First-principles data

Calculations on the conversion of adsorbed HCOOH and adsorbed bromine into adsorbed HCOO and adsorbed HBr on Mo(321) with r2SCAN+rVV10//rev-vdW-DF2 (remark: not checked against measurements) yield a reaction energy at infinite separation of the adsorbed species of 1.50 eV.
With optB88-vdW//rev-vdW-DF2, we obtain for the reaction Ru(cyclo[CCHCHCHCHCH])(tmm)* → Ru(tmm)* + cyclo[CCHCHCHCHCH]* on Ru(0001) (tmm: trimethylenemethane) (remark: this method puts whole depositions too far uphill) a reaction energy at infinite separation of the adsorbed species of 0.59 eV.